Simulation summary

* H–Ge(100)(2×1) with one Ge–H bond per dimer atom, surface Ge atom (bonded to H and 2 Ge, and to F of the adsorbate; 0.1 Å above the adsorbate-free surface's top heavy atom; one of 2 alike) beside reacted XeF2 (split into Xe (with no bond to the surface) and 2 × F (on Ge)), 0.78 nm⁻² coverage: HSE06 ΔSCF on r2SCAN+rVV10 geometries (remark: its lab check passed, but had no case like this; a 3p hole stands in for the 3d one; other products may be lower) Ge 3d5/2 core ionization energy (relative to the vacuum level of the surface with no adsorbate, calibrated using one experimental peak) 34.59 eV, Ge 3d5/2 binding energy shift relative to the substrate peak 0.89 eV